Simulation summary

NbTi5C6 in P-3m1, trigonal, Mg substituting for Ti (Mg_Ti) (site 1 of 3), 1-in-20 replacement by DFT-r2SCAN => unit-cell parameter a 3.092 Å, c-axis length 15.06 Å, average of the 6 shortest interatomic distances from the doping site 2.246 Å, lattice volume change on a per-atom basis 0.591 %
IrRh2Zn in I4/mmm, tetragonal, Ni substituting for Ir (Ni_Ir), 1-in-8 replacement by DFT-r2SCAN => electronic DOS in a window of about ±0.4 eV centered on the Fermi energy 0.793 states/eV per atom